DFT results

trigonal BaSi$_{2}$B$_{2}$O$_{8}$ (space group P321, #150) by r²SCAN -> magnetic moment per atom 0.00 Bohr magnetons per atom
rhombohedral InSrLi$_{6}$ (space group R$\bar{3}$m, #166) by r²SCAN -> magnetic moment per atom 0.00 Bohr magnetons per atom
rhombohedral Os$_{8}$Ru$_{2}$B$_{13}$H (space group R3m, #160) by r²SCAN -> magnetic moment per atom 0.00 Bohr magnetons per atom
tetragonal SnLiSb$_{2}$ (space group P4/mmm, #123) by r2SCAN+rVV10 -> magnetic moment per atom 0.00 Bohr magnetons per atom